Calculated properties

Q: What does rev-vdW-DF2 give for the reaction Cu(hfac)2(g) + 3 Al(C2H5)3(g) → CuAl(s) + 2 Al(C2H5)2(hfac)(g) + 5 C2H4(g) + 5/2 H2(g) (hfac: hexafluoroacetylacetonate) (remark: this method missed its lab check, putting depositions too far uphill)?
A: The electronic reaction energy is -1.00 eV, the reaction free energy with each gas at 1 bar (200 °C) is -4.82 eV, the reaction free energy with each gas at 1 bar (300 °C) is -5.49 eV and the reaction free energy with each gas at 1 bar (400 °C) is -6.14 eV.

Q: What does PBEsol ΔSCF on r2SCAN+rVV10 geometries give for a C atom (in C12H29N3Ta; bonded to 2 H, N and C; one of 4 alike) of the adsorbed product of the step N-H* + Ta(NtBu)(NEt2)3 → N-Ta(NtBu)(NEt2)2* + HNEt2 on β-Si$_{3}$N$_{4}$ (0001) facet functionalized with NH$_{2}$ at 6.0/nm² and NH at 6.0/nm² (coverage 0.67 per nm²) (remark: not checked against measurements; the product may have lower forms)?
A: The core-level C 1s binding-energy shift (relative to C bonded to 2 H, N and C in gaseous Ta(NtBu)(NEt2)3, a mean over 6 such atoms) is -0.84 eV.

Task: estimate the r2SCAN result for an In atom (bonded to 5 O; 3.35 Å from the defect) at interstitial H (charge +1; as a hydroxyl; nearest metals Ga at 2.4 Å, In at 2.6 Å, In at 2.7 Å, In at 2.9 Å and Ga at 3.1 Å) in non-crystalline In-Ga oxide of metal composition In:Ga = 1:2 (remark: such values missed their lab check, which had only other elements; a learned potential made the glass).
Answer: quadrupole coupling C_Q of ¹¹⁵In 353 MHz and field-gradient asymmetry η 0.59

Q: What does binary-encounter-Bethe (BEB) theory on G0W0 levels//ωB97X-D3(BJ) give for gaseous RuS3 (name: ruthenium trisulfide) (remark: not checked against measurements)?
A: The electron-impact ionization rate coefficient (Maxwellian electrons, kT = 2 eV) is 7.2e-16 m³/s, the electron-impact ionization rate coefficient (Maxwellian electrons, kT = 3 eV) is 5.4e-15 m³/s, the electron-impact ionization rate coefficient (Maxwellian electrons, kT = 5 eV) is 3.1e-14 m³/s and the electron-impact ionization rate coefficient (Maxwellian electrons, kT = 10 eV) is 1.4e-13 m³/s.

Task: estimate the TASK result for V_O with 2 Al replacing 2 adjacent Hf near the a-HfO$_{2}$/a-InGaZnO$_{4}$ interface (5.7 Å into the amorphous HfO2 from interface 1) (remark: one site in one model; a metastable level in HSE06; the defect moves or rebonds away from this site; includes a wider rearrangement of the stack; involves a charge at which the stack's own anions bond to each other; the same calculation in HSE06 missed its lab check).
Answer: transition level above valence band of amorphous InGaZnO4 (+3/+2) 1.01 eV

Q: What does r2SCAN give for an O atom (bonded to 1 In and 2 Ga; 3.12 Å from the defect) at an O vacancy with one H 3.7 Å away (charge -1; as H on metal; the missing O was bonded to 2 Ga and 1 Zn; the metals nearest to the vacant site are Zn at 1.4 Å, In at 1.9 Å, Zn at 2.3 Å, Ga at 3.0 Å and Zn at 3.3 Å) in a-In–Ga–Zn–O with cation ratio In:Ga:Zn = 1:1:2 (remark: such values missed their lab check; a learned potential made the glass; metals trap two of the electrons, and in HSE06 such forms are almost never as stable as charge +1)?
A: The quadrupole coupling C_Q of ¹⁷O is 4.95 MHz and the field-gradient asymmetry η is 0.41.

Q: What does r2SCAN give for an O atom (bonded to 2 In and 1 Zn; 2.79 Å from the defect) at an O vacancy (charge +2; the missing O was bonded to 2 In and 2 Zn; nearest metals Zn at 2.3 Å, In at 2.4 Å, In at 2.4 Å, Zn at 2.7 Å and In at 3.8 Å) in non-crystalline In-Zn oxide of metal composition In:Zn = 5:1 (remark: such values missed their lab check; a learned potential made the glass)?
A: The quadrupole coupling C_Q of ¹⁷O is 4.79 MHz and the field-gradient asymmetry η is 0.45.

Task: estimate the transition-state theory on PBEsol with r2SCAN+rVV10's prefactor result for one V atom adsorbed on clean p(2×2)-reconstructed Si(100) with asymmetric dimers (remark: the same calculation in r2SCAN+rVV10 missed its lab check on barriers; the adatom is metastable, as it's lower once it enters or rearranges the surface; it lies within the top layers, so is no ordinary adatom; assumes that the spin changes freely along the path; functionals disagree on its spin).
Answer: rate per path of hopping in the easiest direction (25 °C) 4.1e-17 s⁻¹, rate per path of hopping in the easiest direction (100 °C) 3.5e-11 s⁻¹, rate per path of hopping in the easiest direction (250 °C) 0.00021 s⁻¹ and rate per path of hopping in the easiest direction (400 °C) 1.2 s⁻¹

Q: What does rev-vdW-DF2 give for dissociation of adsorbed H$_{2}$ into 2 adsorbed H atoms on Ir(211) at a H precoverage of 9.1 nm⁻² (1.09 nm² cell) (remark: not checked against measurements)?
A: The reaction energy (each species adsorbed separately) is -0.81 eV.

Task: estimate the r2SCAN result for an O atom (bonded to 2 Ga and 1 Zn; 3.88 Å from the defect) at an O vacancy (charge 0; the missing O was bonded to 2 Ga and 1 Zn; nearest metals Ga at 1.4 Å, Ga at 1.5 Å, Zn at 2.1 Å, Zn at 3.1 Å and Ga at 3.1 Å) in amorphous Ga-Zn oxide (Ga:Zn = 2:1) (remark: not checked against measurements; a learned potential made the glass; with the core hole its sign may differ).
Answer: initial-state O 1s binding-energy shift (relative to its element's mean in the defect-free film) -0.41 eV and initial-state O 1s binding-energy shift (relative to the same atom without the defect) -0.05 eV

Task: estimate the r2SCAN+rVV10 result for a neutral Te atom on Ge's site in H-covered Ge(110) (1.36 nm² cell) (remark: this method missed its lab check).
Answer: segregation energy from the sixth atomic layer to the top atomic layer (negative if favourable) -1.30 eV, segregation energy from the sixth atomic layer to the third atomic layer (negative if favourable) -0.01 eV, segregation energy from the sixth atomic layer to the fourth atomic layer (negative if favourable) -0.02 eV and segregation energy from the sixth atomic layer to the top atomic layer, with that site's H gone to the gas as ½ H2 (negative if favourable) -1.75 eV

Q: What does optB88-vdW//rev-vdW-DF2 give for the elementary step IrF$_{6}$* → IrF$_{5}$* + F* on IrAl(110) (Al/Ir termination, CH$_{3}$ precoverage 6.8 nm⁻²) (1.02 nm² cell) (remark: the same calculation in rev-vdW-DF2 missed its lab check on clean surfaces' barriers; an adsorbed state may be short-lived; the saddle has no imaginary mode on a rigid slab)?
A: The activation barrier from the adsorbed reactant is 0.06 eV.